Calculations on orthorhombic Sb4Se3S3 (#26) with a photovoltaic cell's simulation (drift-diffusion, with HSE06's gap and AMSET on r2SCAN's bands) yield a Voc under 405 nm laser irradiation of 1.18 V.